DFT results

Formula  Case  Method  Surface energy γ [J m⁻²]
half-Heusler YNiSb(100)  spin-paired calculation  r2SCAN+rVV10  1.50